First-principles data

When the As–F complex (As_Ge–F_O) in rutile GeO2 (#136) (charge +1, spin 1/2, about Cs symmetry, nucleus: O with 2 Ge at 1.86 to 1.94 Å and 1 As at 1.94 Å, 1.94 Å from the atom with the most spin) is calculated with HSE06 (remark: this charge is never the stable one), the smallest-magnitude principal value of the ¹⁷O hyperfine tensor is -94.8 MHz, the intermediate-magnitude principal value of the ¹⁷O hyperfine tensor is -95.5 MHz, the oxygen-17 hyperfine interaction tensor eigenvalue farthest from zero is -159 MHz and the core spin-polarisation contribution to A_iso(¹⁷O) is 15.9 MHz.